Computed values

Task: estimate the r2SCAN result for Ni2SnSb (space group P-6m2).
Answer: ⟨q_Bader⟩(Ni) -0.32 e, ⟨q_Bader⟩(Sn) 0.49 e and ⟨q_Bader⟩(Sb) 0.15 e

Task: estimate the r2SCAN+rVV10 result for cubic cesium hexabromostannate.
Answer: ⟨q_Bader⟩(Cs) 0.86 e, ⟨q_Bader⟩(Sn) 1.79 e and ⟨q_Bader⟩(Br) -0.58 e

Q: What does r2SCAN give for Zr₅Bi (space group Cmmm)?
A: The ⟨q_Bader⟩(Zr) is 0.30 e and the ⟨q_Bader⟩(Bi) is -1.50 e.

Q: What does r2SCAN give for TmCoGe (space group Pnma)?
A: The ⟨q_Bader⟩(Tm) is 1.54 e, the ⟨q_Bader⟩(Co) is -0.53 e and the ⟨q_Bader⟩(Ge) is -1.01 e.

Task: estimate the r2SCAN+rVV10 result for Cs₅NbS₄F₂ (space group Amm2).
Answer: ⟨q_Bader⟩(Cs) 0.85 e, ⟨q_Bader⟩(Nb) 1.95 e, ⟨q_Bader⟩(S) -1.10 e and ⟨q_Bader⟩(F) -0.89 e

Task: estimate the r2SCAN result for Mg2Zr2Ag (space group I4/mmm).
Answer: ⟨q_Bader⟩(Mg) 1.18 e, ⟨q_Bader⟩(Zr) -0.24 e and ⟨q_Bader⟩(Ag) -1.75 e

Q: What does r2SCAN+rVV10 give for PdPoI₂ (space group P2₁/m)?
A: The ⟨q_Bader⟩(Pd) is -0.12 e, the ⟨q_Bader⟩(Po) is 0.66 e and the ⟨q_Bader⟩(I) is -0.27 e.

Task: estimate the r2SCAN result for Mg₆ZrSn (space group Amm2).
Answer: ⟨q_Bader⟩(Mg) 0.92 e, ⟨q_Bader⟩(Zr) -2.16 e and ⟨q_Bader⟩(Sn) -2.71 e

Q: What does r2SCAN+U give for Co₄TeO₈ (space group P1̄)?
A: The ⟨q_Bader⟩(Co) is 1.48 e, the ⟨q_Bader⟩(Te) is 3.32 e and the ⟨q_Bader⟩(O) is -1.15 e.

Task: estimate the r2SCAN result for NbV₅Fe₆ (space group Cmmm).
Answer: ⟨q_Bader⟩(Nb) 0.70 e, ⟨q_Bader⟩(V) 0.80 e and ⟨q_Bader⟩(Fe) -0.78 e

Task: estimate the r2SCAN result for KScTe₂O₈ (space group C2/c).
Answer: ⟨q_Bader⟩(K) 0.87 e, ⟨q_Bader⟩(Sc) 2.18 e, ⟨q_Bader⟩(Te) 3.43 e and ⟨q_Bader⟩(O) -1.24 e

Task: estimate the r2SCAN+rVV10 result for CsAlH (space group R-3m).
Answer: ⟨q_Bader⟩(Cs) 0.68 e, ⟨q_Bader⟩(Al) 0.15 e and ⟨q_Bader⟩(H) -0.83 e

Task: estimate the r2SCAN result for Ca₃Ir₃Zn (space group Cmcm).
Answer: ⟨q_Bader⟩(Ca) 1.36 e, ⟨q_Bader⟩(Ir) -1.39 e and ⟨q_Bader⟩(Zn) 0.10 e

Task: estimate the r2SCAN+rVV10 result for ordered In₀.₅Al₀.₅Se (space group Cm).
Answer: ⟨q_Bader⟩(In) 0.61 e, ⟨q_Bader⟩(Al) 2.22 e and ⟨q_Bader⟩(Se) -1.41 e

Q: What does r2SCAN give for Ca2MnNi4Ge3 (space group P-4m2)?
A: The ⟨q_Bader⟩(Ca) is 1.39 e, the ⟨q_Bader⟩(Mn) is 0.51 e, the ⟨q_Bader⟩(Ni) is -0.51 e and the ⟨q_Bader⟩(Ge) is -0.42 e.

Q: What does r2SCAN+U give for Tl₄FeF₆ (space group P4/mnc)?
A: The ⟨q_Bader⟩(Tl) is 0.84 e, the ⟨q_Bader⟩(Fe) is 1.55 e and the ⟨q_Bader⟩(F) is -0.82 e.

Task: estimate the r2SCAN result for Zr₂NbPt (space group P4/mmm).
Answer: ⟨q_Bader⟩(Zr) 1.18 e, ⟨q_Bader⟩(Nb) -0.58 e and ⟨q_Bader⟩(Pt) -1.78 e

Task: estimate the r2SCAN result for Ti₃CuC (space group Cmcm).
Answer: ⟨q_Bader⟩(Ti) 1.30 e, ⟨q_Bader⟩(Cu) -1.72 e and ⟨q_Bader⟩(C) -2.18 e

Task: estimate the r2SCAN result for La₂CoN₃ (space group Immm).
Answer: ⟨q_Bader⟩(La) 1.84 e, ⟨q_Bader⟩(Co) 0.88 e and ⟨q_Bader⟩(N) -1.52 e

Task: estimate the r2SCAN result for Mg₃Rh₂IrSn₃ (space group P6̄2m).
Answer: ⟨q_Bader⟩(Mg) 1.59 e, ⟨q_Bader⟩(Rh) -1.21 e, ⟨q_Bader⟩(Ir) -2.30 e and ⟨q_Bader⟩(Sn) -0.02 e

Q: What does r2SCAN give for LaRh₂Al₂ (space group I4/mmm)?
A: The ⟨q_Bader⟩(La) is 1.56 e, the ⟨q_Bader⟩(Rh) is -2.26 e and the ⟨q_Bader⟩(Al) is 1.48 e.

Task: estimate the r2SCAN result for CaRu₂SiAs (space group I4mm).
Answer: ⟨q_Bader⟩(Ca) 1.42 e, ⟨q_Bader⟩(Ru) -0.70 e, ⟨q_Bader⟩(Si) 0.51 e and ⟨q_Bader⟩(As) -0.53 e

Q: What does r2SCAN give for LaCuAsF (space group P4/nmm)?
A: The ⟨q_Bader⟩(La) is 1.89 e, the ⟨q_Bader⟩(Cu) is 0.12 e, the ⟨q_Bader⟩(As) is -1.16 e and the ⟨q_Bader⟩(F) is -0.84 e.

Task: estimate the r2SCAN result for ScRuH (space group Pmma).
Answer: ⟨q_Bader⟩(Sc) 1.60 e, ⟨q_Bader⟩(Ru) -1.14 e and ⟨q_Bader⟩(H) -0.46 e

Q: What does r2SCAN give for LaTcSiN (space group P4/nmm)?
A: The ⟨q_Bader⟩(La) is 1.79 e, the ⟨q_Bader⟩(Tc) is -0.31 e, the ⟨q_Bader⟩(Si) is 0.58 e and the ⟨q_Bader⟩(N) is -2.06 e.

Q: What does r2SCAN give for YMgRhIn₃ (space group Pmma)?
A: The ⟨q_Bader⟩(Y) is 1.61 e, the ⟨q_Bader⟩(Mg) is 1.53 e, the ⟨q_Bader⟩(Rh) is -1.66 e and the ⟨q_Bader⟩(In) is -0.49 e.

Task: estimate the r2SCAN result for Ag₂SnTeO₆ (space group C2/m).
Answer: ⟨q_Bader⟩(Ag) 0.70 e, ⟨q_Bader⟩(Sn) 2.64 e, ⟨q_Bader⟩(Te) 3.44 e and ⟨q_Bader⟩(O) -1.25 e

Task: estimate the r2SCAN result for Sr₂PdPt₂ (space group C2/c).
Answer: ⟨q_Bader⟩(Sr) 1.36 e, ⟨q_Bader⟩(Pd) -0.62 e and ⟨q_Bader⟩(Pt) -1.05 e

Task: estimate the r2SCAN result for Mg2Ru5GeSi2 (space group P4/mbm).
Answer: ⟨q_Bader⟩(Mg) 1.63 e, ⟨q_Bader⟩(Ru) -0.95 e, ⟨q_Bader⟩(Ge) 0.19 e and ⟨q_Bader⟩(Si) 0.65 e

Task: estimate the r2SCAN result for ScZrSe₃ (space group C2/m).
Answer: ⟨q_Bader⟩(Sc) 1.73 e, ⟨q_Bader⟩(Zr) 1.91 e and ⟨q_Bader⟩(Se) -1.21 e

Task: estimate the r2SCAN+rVV10 result for C13H22O2 (space group P21).
Answer: ⟨q_Bader⟩(C) 0.08 e, ⟨q_Bader⟩(H) 0.06 e and ⟨q_Bader⟩(O) -1.21 e

Q: What does r2SCAN give for CuBS2 (space group I-42d)?
A: The ⟨q_Bader⟩(Cu) is 0.53 e, the ⟨q_Bader⟩(B) is 1.58 e and the ⟨q_Bader⟩(S) is -1.06 e.